Q: What does the study of doping limits (r2SCAN, against HSE06's band edges) give for NaNdO2 in I4_1/amd?
A: The n-type dopability limit below the conduction-band minimum (CBM) is 0.53 eV and the p-type doping limit above the VBM is 0.82 eV.

Task: estimate the the study of doping limits (r2SCAN+rVV10, against HSE06's band edges) result for MgCd4Se5 in I-4.
Answer: n-type dopability limit below the conduction-band minimum (CBM) -0.67 eV, p-type doping limit above the VBM 0.05 eV and larger of the doping-limit offsets E_C − E_lim(n) and E_lim(p) − E_V 0.05 eV

Task: estimate the the study of doping limits (r2SCAN, against HSE06's band edges) result for pyrochlore Lu2Pt2O7.
Answer: n-type dopability limit below the conduction-band minimum (CBM) 0.24 eV, p-type doping limit above the VBM -0.98 eV and doping limit (lesser of n-type and p-type) -0.98 eV

Q: What does the study of doping limits (r2SCAN, against HSE06's band edges) give for ScGaO3 in R3c?
A: The n-type dopability limit below the conduction-band minimum (CBM) is 1.03 eV and the p-type doping limit above the VBM is 1.30 eV.

Task: estimate the the study of doping limits (r2SCAN, against HSE06's band edges) result for CuInSnS4 thiospinel in Imma.
Answer: n-type dopability limit below the conduction-band minimum (CBM) -0.23 eV and p-type doping limit above the VBM 0.67 eV

Task: estimate the the study of doping limits (r2SCAN, against HSE06's band edges) result for La2Pd2O7 in Fd-3m.
Answer: n-type dopability limit below the conduction-band minimum (CBM) -0.61 eV, p-type doping limit above the VBM 0.25 eV and doping limit (lesser of n-type and p-type) -0.61 eV

Task: estimate the the study of doping limits (r2SCAN, against HSE06's band edges) result for AgGaTeS in Cc.
Answer: n-type dopability limit below the conduction-band minimum (CBM) 0.49 eV, p-type doping limit above the VBM -0.09 eV and doping limit (lesser of n-type and p-type) -0.09 eV

Task: estimate the the study of doping limits (r2SCAN+rVV10, against HSE06's band edges) result for Cu2MgSiS4 in Pmn2_1.
Answer: n-type dopability limit below the conduction-band minimum (CBM) 2.044 eV and p-type doping limit above the VBM 0.14 eV